Computed values

Compound  Theory  Remark  Common logarithm of the rate constant of the forward reaction in s⁻¹ per site, at 200 °C and unit coverages  Common logarithm of the rate constant of the forward reaction in s⁻¹ per site, at 300 °C and unit coverages  Common logarithm of the rate constant of the forward reaction in s⁻¹ per site, at 400 °C and unit coverages  log₁₀(k_−1/s⁻¹), reverse step, per site with θ = 1 for each reacting adsorbate, T = 300 °C
step from cyclo[C(CH)CHCHCHCHCH]* and O* (initial state) to cyclo[C(C)CHCHCHCHCH]* and OH* (final state) on the Mo(110) facet  harmonic transition-state theory on rev-vdW-DF2  this method missed its lab check on barriers  0.2  2.5  4.1  10.0